* Ba15 O48 Sn1 Ti12 Zr4 (space group Cm, monoclinic): HSEsol mean atomic volume 13.0 Å³/atom
* Ba15 Ca1 Hf16 O48 (space group Cm, monoclinic): r2SCAN0 mean atomic volume 14.4 Å³/atom